DFT results

Within B2GP-PLYP-D3(BJ)//ωB97X-D3(BJ), the gas-phase DEA pathway of Ti(SH)3 with Ti(SH)2⁻ as the ionic fragment and SH as the neutral fragment (remark: not checked against measurements; a ground state's spin is unsure; spin-contaminated) is found to have a thermochemical threshold Eth(0 K) of 2.26 eV. Within PBE0-D3(BJ)//ωB97X-D3(BJ), the appearance of I⁺ from gaseous TaI5 under electron impact (co-products: TaI4 + 2 e⁻) (remark: not checked against measurements; includes a large, rough spin-orbit shift) is found to have a thermochemical threshold Eth(0 K) of 12.38 eV. Within B2GP-PLYP-D3(BJ)//ωB97X-D3(BJ), the gas-phase dissociative ionization e⁻ + Ni(EtCp)H → Ni(EtCp)⁺ + H + 2 e⁻ (remark: not checked against measurements; a ground state's spin is unsure) is found to have a thermochemical threshold Eth(0 K) of 9.44 eV. the gas-phase ion-pair formation e⁻ + W(OMe)4 → W(OMe)3⁺ + OCH3⁻ + e⁻ was studied in B2GP-PLYP-D3(BJ)//ωB97X-D3(BJ) (remark: not checked against measurements), where its thermochemical threshold Eth(0 K) equals 7.99 eV. the gas-phase dissociative ionization e⁻ + GeHMe3 → GeHMe2⁺ + CH3 + 2 e⁻ was studied in ωB97M-V//ωB97X-D3(BJ) (remark: not checked against measurements), where its thermochemical threshold Eth(0 K) equals 10.08 eV. Within CCSD(T)//ωB97X-D3(BJ), the gas-phase dissociative electron attachment e⁻ + GaMeI → GaI + CH3⁻ (remark: not checked against measurements) is found to have a thermochemical threshold Eth(0 K) of 0.85 eV. the gas-phase dissociative electron attachment e⁻ + Ta(NEt2)3 → Ta(NEt2)2 + NEt2⁻ was studied in ωB97M-V//ωB97X-D3(BJ) (remark: not checked against measurements), where its thermochemical threshold Eth(0 K) equals 2.96 eV. Within PBE0-D3(BJ)//ωB97X-D3(BJ), the loss of Br⁻ from ReO3Br on gas-phase electron attachment to leave neutral ReO3 (remark: not checked against measurements) is found to have a thermochemical threshold Eth(0 K) of 0.39 eV. Within ωB97M-V//ωB97X-D3(BJ), the gas-phase dissociative electron attachment e⁻ + GaMe2(NH3) → GaMe(NH3) + CH3⁻ (remark: not checked against measurements) is found to have a thermochemical threshold Eth(0 K) of 1.55 eV. Within r2SCAN-D4//ωB97X-D3(BJ), the gas-phase dissociative ionization e⁻ + Sn(iPr)(NMe2)2 → Sn(NMe2)2⁺ + iPr + 2 e⁻ (remark: not checked against measurements) is found to have a thermochemical threshold Eth(0 K) of 7.47 eV. the GeOBr⁻ + Br dissociation channel of electron attachment to an isolated GeOBr2 molecule was studied in B2GP-PLYP-D3(BJ)//ωB97X-D3(BJ) (remark: not checked against measurements), where its thermochemical threshold Eth(0 K) equals -0.79 eV. the appearance of Cl⁺ from gaseous BCl2(AsH3) under electron impact (co-products: BCl(AsH3) + 2 e⁻) was studied in ωB97M-V//ωB97X-D3(BJ) (remark: not checked against measurements; a ligand is only loosely held, with no true bond), where its thermochemical threshold Eth(0 K) equals 16.72 eV. the appearance of Cl⁺ from gaseous CFClBr2 under electron impact (co-products: CFBr2 + 2 e⁻) was studied in PBE0-D3(BJ)//ωB97X-D3(BJ), where its thermochemical threshold Eth(0 K) equals 16.06 eV. the appearance of H⁺ from gaseous GeH2 under electron impact (co-products: GeH + 2 e⁻) was studied in CCSD(T)//ωB97X-D3(BJ) (remark: not checked against measurements), where its thermochemical threshold Eth(0 K) equals 16.53 eV. Within B2GP-PLYP-D3(BJ)//ωB97X-D3(BJ), the electron-impact fragmentation of TaF(NH2) gas into the cation Ta(NH2)⁺ and the atomic anion F⁻ (remark: not checked against measurements; a ground state's spin is unsure; spin-contaminated) is found to have a thermochemical threshold Eth(0 K) of 10.07 eV. Within ωB97M-V//ωB97X-D3(BJ), the gas-phase dissociative ionization e⁻ + AlMe(dmae) → Al(dmae) + CH3⁺ + 2 e⁻ (dmae: 2-dimethylaminoethoxo) (remark: not checked against measurements) is found to have a thermochemical threshold Eth(0 K) of 11.41 eV. Within ωB97M-V//ωB97X-D3(BJ), the gas-phase dissociative electron attachment e⁻ + MoMeF3 → MoMeF2 + F⁻ (remark: not checked against measurements) is found to have a thermochemical threshold Eth(0 K) of 1.72 eV. the gas-phase ion-pair formation e⁻ + IrO2(OH) → IrO2⁺ + OH⁻ + e⁻ was studied in CCSD(T)//ωB97X-D3(BJ) (remark: not checked against measurements; some of this molecule's thresholds have a large triples correction), where its thermochemical threshold Eth(0 K) equals 12.14 eV. the appearance of F⁺ from gaseous C5F10O under electron impact (co-products: (CF3)2CFC(O)CF2 + 2 e⁻) (parent molecule: perfluoro(3-methyl-2-butanone)) was studied in B2GP-PLYP-D3(BJ)//ωB97X-D3(BJ) (remark: this method's mean absolute error is over its lab check's limit), where its thermochemical threshold Eth(0 K) equals 22.14 eV. SH⁻ formation via the gas-phase ion-pair process Sb(SH) + e → SH⁻ + Sb⁺ + e was studied in B2GP-PLYP-D3(BJ)//ωB97X-D3(BJ) (remark: not checked against measurements; an atom's spin-orbit lowering may be too small), where its thermochemical threshold Eth(0 K) equals 8.77 eV. Within ωB97M-V//ωB97X-D3(BJ), the gas-phase ion-pair formation e⁻ + SnMe3(OMe) → SnMe2(OMe)⁺ + CH3⁻ + e⁻ (remark: not checked against measurements) is found to have a thermochemical threshold Eth(0 K) of 9.41 eV. the gas-phase ion-pair formation e⁻ + i-C3F7OCH3 → (CF3)2CFOCH2⁺ + H⁻ + e⁻ (parent molecule: heptafluoroisopropyl methyl ether) was studied in r2SCAN-D4//ωB97X-D3(BJ) (remark: not checked against measurements), where its thermochemical threshold Eth(0 K) equals 11.43 eV. Within ωB97M-V//ωB97X-D3(BJ), the electron-impact fragmentation of CClBrI2 gas into the cation CBrI2⁺ and the atomic anion Cl⁻ (remark: not checked against measurements) is found to have a thermochemical threshold Eth(0 K) of 6.90 eV. the gas-phase dissociative ionization e⁻ + Hf(NEtMe)3 → Hf(NEtMe)2⁺ (rearranged) + NEtMe + 2 e⁻ was studied in ωB97M-V//ωB97X-D3(BJ) (remark: not checked against measurements), where its thermochemical threshold Eth(0 K) equals 9.09 eV. Within r2SCAN-D4//ωB97X-D3(BJ), the gas-phase dissociative ionization e⁻ + AsH2(OMe) → AsH2⁺ + OCH3 + 2 e⁻ (remark: not checked against measurements) is found to have a thermochemical threshold Eth(0 K) of 12.26 eV. Within ωB97M-V//ωB97X-D3(BJ), the gas-phase dissociative ionization e⁻ + HfF4(NCMe) → HfF4⁺ + MeCN + 2 e⁻ (NCMe: acetonitrile) (remark: not checked against measurements) is found to have a thermochemical threshold Eth(0 K) of 14.85 eV. Within PBE0-D3(BJ)//ωB97X-D3(BJ), the gas-phase dissociative ionization e⁻ + SbH(NHMe)2 → SbH(NHMe) + NHMe⁺ (rearranged) + 2 e⁻ (remark: not checked against measurements) is found to have a thermochemical threshold Eth(0 K) of 8.42 eV. the gas-phase dissociative electron attachment e⁻ + Fe(dmbd) → Fe⁻ + dmbd (dmbd: 2,3-dimethylbutadiene) was studied in B2GP-PLYP-D3(BJ)//ωB97X-D3(BJ) (remark: not checked against measurements), where its thermochemical threshold Eth(0 K) equals 0.51 eV. the gas-phase ion-pair formation e⁻ + MoH2Cl3 → MoH2Cl2⁺ (rearranged) + Cl⁻ + e⁻ was studied in r2SCAN-D4//ωB97X-D3(BJ) (remark: not checked against measurements; a ground state's spin is unsure), where its thermochemical threshold Eth(0 K) equals 8.59 eV. the gas-phase dissociative ionization e⁻ + Ge(OH)(OiPr) → Ge(OiPr) + OH⁺ + 2 e⁻ was studied in CCSD(T)//ωB97X-D3(BJ) (remark: not checked against measurements), where its thermochemical threshold Eth(0 K) equals 17.48 eV. Within ωB97M-V//ωB97X-D3(BJ), the gas-phase dissociative electron attachment e⁻ + ZnEt2(py) → ZnEt(py) + C2H5⁻ (py: pyridine) (remark: not checked against measurements) is found to have a thermochemical threshold Eth(0 K) of 3.00 eV. the appearance of Cl⁺ from gaseous TiCl4(OH2) under electron impact (co-products: TiCl3(OH2) + 2 e⁻) was studied in ωB97M-V//ωB97X-D3(BJ) (remark: not checked against measurements), where its thermochemical threshold Eth(0 K) equals 15.98 eV.